Computed values

LDA gives substitutional In on the Mg site in Ga<sub>2</sub>Au<sub>2</sub>MgSr (P-3m1) (on 1 of 9 sublattice sites) a D(E) averaged from about 0.4 eV below to about 0.4 eV above E<sub>F</sub> of 0.389 states/eV per atom.
mBEEF predicts that Bi<sub>2</sub>MnHf<sub>3</sub>Sc<sub>3</sub> (P-62m) has a D(E) averaged from about 0.4 eV below to about 0.4 eV above E<sub>F</sub> of 0.783 states/eV per atom, a degree of spin polarisation around E<sub>F</sub> of 25.09 % and a largest local spin magnetic moment μ<sub>spin</sub> of 2.361 Bohr magnetons.
LDA gives IrPb (Cmcm) a D(E) averaged from about 0.4 eV below to about 0.4 eV above E<sub>F</sub> of 0.621 states/eV per atom.
r²SCAN gives Pt<sub>7</sub>Hf (Fmmm) a D(E) averaged from about 0.4 eV below to about 0.4 eV above E<sub>F</sub> of 0.791 states/eV per atom.